Computed values

Task: estimate the r2SCAN+SOC result for La<sub>2</sub>Cu<sub>4</sub>GeSb<sub>3</sub> [P-4m2].
Answer: density of states within about 0.4 eV of the Fermi energy 0.195 states/eV per atom

Task: estimate the DFT-PBEsol result for a (101) slab of barium thulium copper oxide (Ba₂TmCu₃O₆) [P4/mmm] (3.6 Å slab).
Answer: magnetic moment 0.33 Bohr magnetons per atom

Task: estimate the DFT-PBEsol result for Co<sub>2</sub>NiCu<sub>3</sub>(11-20) surface [P3m1] (3.7 Å slab).
Answer: mean nearest-neighbour distance 2.338 angstrom, geometric slab thickness excluding atomic radii 2.428 angstrom and separation of the closest pair of atoms 2.126 angstrom

Q: What does DFT-HSE06 give for a (100) slab of erbium copper silicide (ErCu₂Si₂) [I4/mmm] (5.9 Å slab)?
A: The magnetic moment is 0.62 Bohr magnetons per atom.

Task: estimate the PET-OMat-S (machine-learned potential) result for SrAuZn3 [I4mm].
Answer: frequency of the lowest Γ-point optical mode (negative values denote imaginary frequencies) 59.78 1/cm

Q: What does DFT-PBEsol give for a neutral Zr interstitial in ScZrCoGe2 [C2/m] (30-atom cell, from the pure elements)?
A: The defect formation energy is 3.82 eV.

Q: What does r2SCAN+D3(BJ) give for a hafnium-for-titanium substitution (next to 8 Ru) in Ti<sub>4</sub>MoRu<sub>3</sub> [P4/mmm] (site fraction 1/16)?
A: The substitutional energy is 0.22 eV.

Task: estimate the HSE12s result for TiAuAl [P63/mmc].
Answer: calculated energy gap 0.00 eV

Q: What does HSE12s give for PtAl<sub>3</sub>(100) surface [Pnma] (10.2 Å slab)?
A: The electron work function is 4.36 eV.

Task: estimate the r2SCAN+SOC result for a (001)-oriented TlCO₂H surface [Pnna] (11.7 Å slab).
Answer: ionization potential 6.56 eV

Q: What does PET-MAD-S 1.6 (machine-learned potential) give for Sr<sub>2</sub>RhGa<sub>6</sub>(10-10) surface [P-3m1] (20.8 Å slab)?
A: The specific surface energy is 0.57 J/m^2.

Q: What does HSEsol give for Pd substituting for Ir in Y3Ir2RhZn3 [P-62m] (25% Pd)?
A: The density of states within about 0.4 eV of the Fermi energy is 0.425 states/eV per atom.

Q: What does DFT-PBEsol give for BaInSb(001) surface [Pnma] (9.9 Å slab) (remark: doubtful)?
A: The electron work function is 3.65 eV.

Q: What does DFT-PBEsol give for CoPtNi<sub>5</sub>(11-20) surface [R3m] (6.4 Å slab)?
A: The specific surface energy is 2.42 J/m^2.

Q: What does DFT-r2SCAN give for BaSn<sub>2</sub>O<sub>3</sub> [Imma]?
A: The ΔE<sub>f</sub> is -1.99 eV atom⁻¹.

Task: estimate the DFT-PBEsol result for an aluminum-for-tin substitution in A15 Ta<sub>3</sub>Sn (site fraction 1/16).
Answer: density of states within about 0.4 eV of the Fermi energy 0.985 states/eV per atom